First-principles data

We ran HSE06+D3(BJ) on AsSb₃S₃Te₃ in Pm (remark: doubtful: it includes the strain energy of another functional's geometry) and found that its ΔEf is -0.11 eV per atom. When Sr4CuAuSb2 in P4/mmm is calculated with optB88-vdW (remark: doubtful: the gap is so narrow that the bands may be inverted), the electron band mass is 0.15 m_e. We ran r2SCAN on Fe3Co4Ga2 in P-3m1 and found that its DOS near EF (about ±0.2 eV) is 0.305 states/eV per atom, its spin polarization around the Fermi energy is 7.29 % and its largest atomic spin magnetic moment is 2.893 μ_B. We ran HSE06+D3 on SrAt2 in P-3m1 (on the lattice of CaAt2) and found that its stiffness matrix element C33 is 22.63 GPa, its stiffness matrix element C44 is 5.31 GPa and its VRH Poisson's ratio is 0.319. We ran r²SCAN+SOC on V₆Cr₂Mo₃In in Immm (at 6 GPa) and found that its computed band gap Eg is 0.00 eV. We ran OFR2 on Zr₅MoCu₂ in I4/mmm (remark: doubtful: it includes the strain energy of another functional's geometry) and found that its ΔEf is 0.00 eV per atom. When Cu2TlAlSe4 in I-42m is calculated with r2SCAN, the atomic volume is 23.6 Å3/atom. When TiAu5As in P4/mmm is calculated with r2SCAN, the net magnetic moment μ is 0.14 μB/atom. When MgPbP₂ in I4̄2d (+2.4% uniaxial strain along [001], other dimensions held) is calculated with PBEsol, the computed smallest valence-to-conduction band gap at the same k-point is 0.323 eV. We ran BLYP on Ca₄N₂ClI in R3̄m and found that its computed band gap Eg is 2.48 eV. When V₃As₂ in P4/m is calculated with BEEF-vdW, the net magnetic moment μ is 0.16 μB/atom. We ran BEEF-vdW on UAu₂ in Cmmm and found that its ΔEf is -0.36 eV per atom. We ran PBEsol on LiAgB₂S₄ in I4̄ and found that its atomic volume is 15.1 Å3/atom. We ran PBEsol on Ir₈Si in I4/mmm (on the lattice of Ni8Si) and found that its DOS near EF (about ±0.2 eV) is 0.727 states/eV per atom, its modulus of rigidity (Hill average) is 425.4 GPa, its polycrystalline Young's modulus (Hill) is 1145 GPa, its stiffness matrix element C11 is 1967 GPa, its stiffness matrix element C12 is 712.5 GPa and its stiffness matrix element C13 is 1039 GPa. When C₂₆H₈I₂F₁₄N₂O₄ in P1̄ is calculated with SevenNet-l3i5+D3(BJ) (machine-learned potential), the min. optical phonon freq. at Γ (imag. as negative) is 29.43 1/cm. We ran PET-OMat-S (machine-learned potential) on U₂Rh₂Sn in P4/mbm (+4.5% biaxial strain in the (001) plane, other dimensions held) and found that its strain energy is 63.24 meV/atom and its ⟨σ∥⟩ (tension positive) is 9.772 GPa. We ran r2SCAN on Ca₂As₂O₇ in P1̄ and found that its atomic volume is 14.5 Å3/atom. We ran r2SCAN on ordered Ga₀.₈Al₀.₂Sb in Cm (-0.8% biaxial strain in the (11-20) plane) and found that its longest center-to-vertex distance in the Ga coordination polyhedron is 2.656 Å and its lattice strain Δd/d0 of the (112̄0) planes is 0.458 %. We ran r²SCAN+SOC on CeIn₂ in Cmmm and found that its computed band gap Eg is 0.00 eV. We ran LDA on Cu7Tl in Fm-3m and found that its atomic volume is 12.4 Å3/atom. When rock-salt LuBi in Fm-3m (-1.5% uniaxial strain along [001]) is calculated with PBEsol, the min. optical phonon freq. at Γ (imag. as negative) is 118.8 1/cm. When GaSe₂ in P1 is calculated with WC, the computed smallest valence-to-conduction band gap at the same k-point is 0.523 eV. We ran LDA on RhCuAl₂ in P4/mmm and found that its DOS near EF (about ±0.2 eV) is 0.283 states/eV per atom and its mean Fermi velocity ⟨vF⟩ is 7.468 10⁵ m/s. We ran MS2 on InAs in P6₃/mmc and found that its computed band gap Eg is 0.00 eV. In the lab, InAs (cubic, F-43m) shows a band gap of 0.36 eV (300 K).